Calculated properties

Calculations on cubic perovskite cesium calcium fluoride with r²SCAN yield a density of 4.15 g/cm³, an energy above competing phases of -11 meV/atom and a cohesive energy of 4.81 eV/atom.
Calculations on chalcopyrite MgSnAs2 [I-42d] with r2SCAN+rVV10 yield a density of 4.44 g/cm³ and a cohesive energy of 3.25 eV/atom.
With r²SCAN, we obtain for NaKO [P-1] a density of 2.38 g/cm³ and a cohesive energy of 2.81 eV/atom.
Calculations on CdCa2S3 [P-3m1] with r2SCAN+rVV10 yield a density of 3.66 g/cm³, an energy above competing phases of 28 meV/atom and a cohesive energy of 4.39 eV/atom.
Calculations on RuBiNa2O6 [R-3] with r²SCAN yield a density of 5.67 g/cm³, an energy above competing phases of 37 meV/atom and a cohesive energy of 4.10 eV/atom.
Calculations on Y2GeI2 [R-3m] with r2SCAN+D4 yield a density of 5.08 g/cm³ and an energy above competing phases of -58 meV/atom.
Calculations on TcLi2Br6 [R-3] with r2SCAN+rVV10 yield a density of 4.33 g/cm³, an energy above competing phases of -34 meV/atom and a cohesive energy of 3.21 eV/atom.
Calculations on SnPbSeS [Pmc21] with r2SCAN+rVV10 yield a density of 6.78 g/cm³, an energy above competing phases of 29 meV/atom and a cohesive energy of 3.65 eV/atom.
Calculations on AlFeLi2O4 [Pmn21] with r²SCAN yield a density of 3.19 g/cm³ and a cohesive energy of 5.25 eV/atom.
With r²SCAN, we obtain for RbTaP2O8 [C2/m] a density of 3.98 g/cm³, an energy above competing phases of -17 meV/atom and a cohesive energy of 5.86 eV/atom.
Calculations on NiCuF6 [P21/c] with r2SCAN+U yield a density of 4.44 g/cm³ and an energy above competing phases of 34 meV/atom.
Calculations on Lu2Rh3Ge5 [C2/c] with r²SCAN yield a density of 9.80 g/cm³, a cohesive energy of 5.18 eV/atom and a states at Fermi level of 0.44 per eV per atom.